DFT results

crystal & space group & functional & VB1–VB2 splitting [eV] \\
\hline
La₂GeI₂ & P3̄m1 & r2SCAN+rVV10 & 0.00 \\
CaB₄O₆F₂ & P1̄ & r2SCAN & 0.01 \\
NaTlCaBr4 & Imma & r2SCAN+rVV10 & 0.00 \\
Sn₂Pd₂ZrHf & Pm & r2SCAN & 0.00 \\
Al₂Ba₃Sb₄ & Pnma & r2SCAN+rVV10 & 0.00 \\
C10H10O12Zn2 & P21/c & r2SCAN+rVV10 & 0.00 \\
LaVO2(IO3)4·H2O & P21 & r2SCAN & 0.00 \\
AlAgTeSe & Cc & r2SCAN+rVV10 & 0.21 \\